Calculations on a neutral copper vacancy (V<sub>Cu</sub>) (next to 4 Ag and 8 Cu) in Ag<sub>2</sub>Cu<sub>3</sub> (P4<sub>2</sub>/m) (30-atom cell) with HSE06 yield a density of states within about 0.4 eV of the Fermi energy of 0.238 states/eV per atom.
With PBEsol, we obtain for Ce substituting for W in hexagonal WSi2 (P6222) (1 in 9) an a of 4.693 Å, a lattice constant c of 6.594 Å, an avg. dopant–NN distance (10 neighbors) of 2.736 Å and a relative change in mean atomic volume of 4.697 %.
With SOGGA, we obtain for cadmium at the indium position (Cd<sub>In</sub>) in Zn<sub>2</sub>InAl<sub>3</sub>O<sub>8</sub> (R-3m) (1 in 4) a net spin magnetisation per cell of 0.999 μB and a max. atomic spin moment m<sub>s</sub> of 0.109 μB.
Calculations on Y6In5Ga (Cmmm) with PET-OMat-S (machine-learned potential) yield a formation energy of -0.52 eV/atom.
Calculations on the (010) surface of Mg<sub>2</sub>CuNiGe<sub>2</sub> (Ibam) (18.5 Å film) with HSE06 (remark: doubtful: it includes the strain energy of another functional's geometry) yield an E<sub>surf</sub> of 0.91 J m-2.
With PBEsol, we obtain for the (100) surface of Pd<sub>7</sub>In (I4/mmm) (9.8 Å film) a density of states within about 0.2 eV of the Fermi energy of 1.310 states/eV per atom.
With r2SCAN, we obtain for Sn<sub>6</sub>GaGe<sub>8</sub>C<sub>3</sub> (Cm) (close pair) (remark: doubtful) an energy of the pair relative to the two isolated defects of 0.059 eV.
With SevenNet-0 (machine-learned potential), we obtain for a neutral oxygen vacancy (V<sub>O</sub>) (site 4 of 8) in Mg<sub>4</sub>CdZn<sub>3</sub>O<sub>8</sub> (P1) (32-atom cell, from the pure elements) a formation enthalpy of 3.76 eV.
Calculations on the (11-20) surface of Sr<sub>2</sub>ScBiO<sub>6</sub> (R-3) (8.7 Å film) with HSE06 yield a calculated smallest valence-to-conduction band gap at the same k-point of 2.756 eV.
Calculations on molybdenum(IV) bromide (C2/m) with MS2 yield a max. atomic spin moment m<sub>s</sub> of 0.895 μB.
With r2SCAN, we obtain for Cu<sub>5</sub>Al (P-62m) a density of states within about 0.2 eV of the Fermi energy of 0.271 states/eV per atom.
Calculations on arsenic at the sulfur position (As<sub>S</sub>) (site 1 of 2) in SnC<sub>2</sub>N<sub>2</sub>S<sub>2</sub> (P-1) (1 in 8) with DD-RSH-CAM yield a calculated ε(lowest unoccupied) − ε(highest occupied) of 1.671 eV, a net spin magnetisation per cell of 1 μB and a max. atomic spin moment m<sub>s</sub> of 0.378 μB.
Calculations on the (100) surface of ZrNi<sub>5</sub>B<sub>2</sub> (Immm) (8.4 Å film) with LDA yield a density of states within about 0.2 eV of the Fermi energy of 0.523 states/eV per atom.
With HSE12s, we obtain for the (110) surface of Hf<sub>2</sub>VC<sub>3</sub> (I4/mmm) (9.0 Å film) a density of states within about 0.2 eV of the Fermi energy of 0.224 states/eV per atom.
With SCAN+rVV10, we obtain for the (110) surface of MgSc<sub>3</sub>In<sub>2</sub> (P4/mmm) (10.0 Å film) (remark: doubtful: it includes the strain energy of another functional's geometry) an E<sub>surf</sub> of 1.27 J m-2.
Calculations on RuCoCu2 (P4/mmm) with LDA (remark: doubtful: it includes the strain energy of another functional's geometry) yield a formation energy of 0.32 eV/atom.